DFT results

| Compound | Symmetry | Case | Method | Result | observed |
|---|---|---|---|---|---|
| NaZnAs | P4/nmm, #129 | arsenic-site tellurium (TeAs), biaxial ε∥ = +2.25% on (001), 25% Te | PBEsol | lattice constant a 4.217 Å; lattice constant c 7.139 Å; mean distance from the doped site to its 4 nearest neighbours 2.805 Å; change in volume per atom 2.855 % | - |
| RhCo | C2/m, #12 | (0 0 1) surface, thickness t = 15.8 Å | r2SCAN | density of states within about 0.2 eV of the Fermi level 0.948 states/eV per atom; spin polarisation near the Fermi level -51.22 %; largest spin moment on one atom 2.201 μB | - |
| SiO₂ | P6₄22, #181 | - | r2SCAN | formation energy -3.0 eV/atom | SiO2 (phase not stated): formation enthalpy = -911 kJ/mol (298 K, crystalline) |
| D019 Mg₃Sn | - | neutral tin antisite on the magnesium site (SnMg), cell size N_atoms = 24 | r2SCAN | mean outward shift of the defect site's first shell of neighbours 0.029 Å; largest shift of a host atom 0.164 Å | - |